Simulation summary

Formula	Symmetry	Functional	Result
RhF4	Fdd2	r²SCAN shifted to the HSE06 gap	refractive index at long wavelengths 2.04; electronic permittivity 4.15; refractive index at 589 nm 3.37; birefringence at long wavelengths 0.173; birefringence at 589 nm 1.695; onset of direct absorption at 1 per μm 2.08 eV
Ca5Au4In	P4/mmm	DFT-r2SCAN	elastic constant (C11) 78.1 GPa; elastic constant (C12) 37.1 GPa; elastic constant (C13) 40.4 GPa; elastic constant (C33) 69.6 GPa; elastic constant (C44) 28.5 GPa; elastic constant (C66) 25.4 GPa
Sr-Pt-Bi compound Sr<sub>3</sub>Pt<sub>8</sub>Bi	R3m, no. 160	DFT-r2SCAN	interband ε2 (0.5 eV) 74; interband ε2 (0.75 eV) 57; interband ε2 (1 eV) 37; interband ε2 (1.25 eV) 23; interband ε2 (1.5 eV) 20; interband ε2 (2 eV) 20
yttrium nickel rhodium boride (Y<sub>2</sub>NiRh<sub>4</sub>B<sub>4</sub>)	Fmmm, no. 69	DFT-r2SCAN	colour CIELAB (L*) 77; colour CIELAB (a*) -1; colour CIELAB (b*) 10; colour CIELAB (C*) 10